DFT results

delta′-niobium nitride [P63/mmc], neutral nitrogen vacancy, calculated in a cell of 36 atoms by PBEsol => N(E) within ~0.4 eV of EF 0.296 states/eV per atom
YCo2Ge2 [I4/mmm], neutral Co vacancy, 25-atom cell by LDA (remark: doubtful: the average over energy may be far from the value at the Fermi level itself, and can even change the other way) => N(E) within ~0.4 eV of EF 0.667 states/eV per atom
SnHfNb2S8 [P3m1], neutral niobium self-interstitial, calculated in a cell of 48 atoms by rev-vdW-DF2 => N(E) within ~0.4 eV of EF 0.361 states/eV per atom
nickel cobalt sulfide [Fd-3m] by PBEsol => N(E) within ~0.4 eV of EF 0.520 states/eV per atom
Co2AgPd [P2/m] by PBE => N(E) within ~0.4 eV of EF 1.157 states/eV per atom, degree of spin polarisation around EF -75.79 %, largest single-site spin moment (m_max) 1.888 Bohr magnetons
TiNbCN [P3m1], tungsten substitutional on titanium, 1 in every 9 substituted by SCAN => N(E) within ~0.4 eV of EF 0.328 states/eV per atom
Ga5Al3N3Sb3As2 [P3m1] by PBE => N(E) within ~0.4 eV of EF 0.194 states/eV per atom
rocksalt hafnium carbide, zirconium substitutional on hafnium, 1 in every 16 substituted by PBEsol => N(E) within ~0.4 eV of EF 0.144 states/eV per atom
WZrSeTe3 [P3m1] by rev-vdW-DF2 => N(E) within ~0.4 eV of EF 0.437 states/eV per atom
SnSi3 [P21/m], gallium substitutional on tin, 1 in every 8 substituted by AM05 => N(E) within ~0.4 eV of EF 0.141 states/eV per atom
TaNbP2 [Cm], neutral phosphorus vacancy (site 6 of 6), calculated in a cell of 36 atoms by PBEsol => N(E) within ~0.4 eV of EF 0.311 states/eV per atom
BaSrNb2O6 [P4/mmm] by LDA => N(E) within ~0.4 eV of EF 0.230 states/eV per atom, SrNbO3–BaNbO3 mixing energy (P4/mbm endmembers as reference) 3.101 meV atom⁻¹
La2Pt3AuSi4 [C2], neutral lanthanum vacancy (next to 2 Au, 8 Pt and 8 Si), calculated in a cell of 30 atoms by AM05 => N(E) within ~0.4 eV of EF 0.413 states/eV per atom
W4MoC5 [Cm] by r²SCAN => N(E) within ~0.4 eV of EF 0.159 states/eV per atom
ZrAg [R-3m] by PBEsol => N(E) within ~0.4 eV of EF 0.908 states/eV per atom
Hf2Zr3N5 [C2/m] by PBE => N(E) within ~0.4 eV of EF 0.330 states/eV per atom